Computed values

- KHf₃Te₆ in C2/m, start: r²SCAN: G0W0 from r²SCAN quasiparticle weight Z at the Fermi level by G0W0 from r2SCAN 0.647, narrowing of the bands at the Fermi level by G0W0 from r2SCAN -10 %, occupied bandwidth by G0W0 from r2SCAN 5.83 eV
- Ta₂B in I4/mcm, start: r²SCAN: G0W0 from r²SCAN quasiparticle weight Z at the Fermi level by G0W0 from r2SCAN 0.74, narrowing of the bands at the Fermi level by G0W0 from r2SCAN 1 %, occupied bandwidth by G0W0 from r2SCAN 11.17 eV